First-principles data

| Formula | Space group | Functional | Total magnetic moment per atom [μB per atom] |
|---|---|---|---|
| CdMnTe2 | P-3m1 | PBEsol | 1.2 |